Computed values

formula	space group	system	functional	result	expt.
zinc germanate (Zn2GeO4)	Imma	in the unit cell of Zn2ZrO4	HISS	calculated minimum direct energy gap 3.732 eV	unstrained Zn2GeO4 (R-3): band gap 4.9 eV (300 K)
Pb4SSe2Te	P4/mmm	+1% (001) biaxial strain	GFN1-xTB (tight binding)	volume 27 Å3/atom	-
NbRhPtZn	F222	-	r2SCAN+D3(BJ)-ATM	volume 15 Å3/atom	-
AlInB2PAs3	Cm	-	r2SCAN	volume 19 Å3/atom	-
HgZnSSe	Cm	-	PET-OMat-S (machine-learned potential)	volume 25 Å3/atom	-
Cr2MoVN4	P3m1	-	LAK	DOS within ~0.2 eV of EF 0.508 states/eV per atom	-
NbPtS3Se	Pm	-	rev-vdW-DF2	DOS within ~0.4 eV of EF 0.422 states/eV per atom	-
ZrZnGa2	P4/mmm	-	PBEsol	E_form -0.5 eV per atom	-